Calculated properties

CaAg₂CuF₈ (I4̄); SevenNet-l3i5 (machine-learned potential) (remark: without LO-TO splitting); maximum zone-center phonon frequency (no LO-TO splitting): 475 cm^-1